{"formula": "La₂AgSnSe₅", "sg": "Cmc2₁", "xc": "r2SCAN+rVV10", "centroid of the occupied Sn 5s PDOS (E_F = 0) [eV]": -6.33, "Sn 5p orbital occupancy per atom": 1.8, "Se 4p orbital occupancy per atom": 4.6, "centroid of the occupied Se 4p PDOS (E_F = 0) [eV]": -2.95}
{"formula": "LaPdBi2", "sg": "I4/mmm", "xc": "r2SCAN+rVV10", "centroid of the occupied Bi 6s PDOS (E_F = 0) [eV]": -10.98, "Bi 6p orbital occupancy per atom": 3.3, "centroid of the occupied Bi 6p PDOS (E_F = 0) [eV]": -2.63}
{"formula": "BiHfSe", "sg": "C2/m", "xc": "r2SCAN+rVV10", "centroid of the occupied Se 4p PDOS (E_F = 0) [eV]": -3.81}
{"formula": "Ca₂SnBi₂", "sg": "P6₃/mmc", "xc": "r2SCAN+rVV10", "centroid of the occupied Bi 6p PDOS (E_F = 0) [eV]": -2.28}
{"formula": "BiNi9TeS8", "sg": "P4/mmm", "xc": "DFT-r2SCAN", "centroid of the occupied Te 5s PDOS (E_F = 0) [eV]": -12.51, "Te 5p orbital occupancy per atom": 4.3, "centroid of the occupied Te 5p PDOS (E_F = 0) [eV]": -4.52, "S 3p orbital occupancy per atom": 4.6, "centroid of the occupied S 3p PDOS (E_F = 0) [eV]": -5.02}
{"formula": "BaLaSe2", "sg": "R-3m", "xc": "r2SCAN+rVV10", "centroid of the occupied Se 4p PDOS (E_F = 0) [eV]": -4.06}
{"formula": "La₆CS₅", "sg": "C2/m", "xc": "DFT-r2SCAN", "centroid of the occupied S 3p PDOS (E_F = 0) [eV]": -4.46}
{"formula": "Rb3Ce2SnS6", "sg": "C2/m", "xc": "r2SCAN+rVV10", "centroid of the occupied Sn 5s PDOS (E_F = 0) [eV]": -5.07, "Sn 5p orbital occupancy per atom": 1.6, "S 3p orbital occupancy per atom": 4.8, "centroid of the occupied S 3p PDOS (E_F = 0) [eV]": -2.40}